[GGA-PBEsol] MgBeCd4Se2Te4 (space group C2): average bond length from Be to its 4 closest atoms = 2.368 Å, average bond length from Mg to its 4 closest atoms = 2.716 Å